1. KAgCeCl6 [P-31c]: r2SCAN+rVV10 ΔHf -1.94 eV/atom
2. CaFeCuC [P4/nmm]: DFT (r2SCAN) ΔHf 0.05 eV/atom
3. Rb3SbH2 [P-1]: r2SCAN+rVV10 ΔHf -0.35 eV/atom
4. Sr2MnRh3Sn4 [P-4m2]: DFT (r2SCAN) ΔHf -0.56 eV/atom
5. RbKTeSe4 [Cm]: r2SCAN+rVV10 ΔHf -0.74 eV/atom
6. TaHfGe [I4/mmm]: DFT (r2SCAN) ΔHf -0.63 eV/atom
7. CaPd4AuSn2 [R-3m]: DFT (r2SCAN) ΔHf -0.53 eV/atom
8. C14H14MoO6 [P-1]: r2SCAN+rVV10 ΔHf -0.34 eV/atom
9. Cu3Pd4Cr [P4/mmm]: DFT (r2SCAN) ΔHf -0.14 eV/atom
10. Fe2MgLa2 [Cmmm]: DFT (r2SCAN) ΔHf 0.14 eV/atom
11. CoReB [Pnma]: DFT (r2SCAN) ΔHf -0.22 eV/atom
12. CdCsAsCl6 [P312]: r2SCAN+rVV10 ΔHf -1.36 eV/atom
13. Ag3AcF8 [Cm]: DFT (r2SCAN) ΔHf -2.30 eV/atom
14. As2Se [P-3m1]: r2SCAN+rVV10 ΔHf -0.05 eV/atom
15. Pb2CsF7 [Cmmm]: DFT (r2SCAN) ΔHf -2.43 eV/atom
16. PtFe4Ta [F-43m]: DFT (r2SCAN) ΔHf -0.20 eV/atom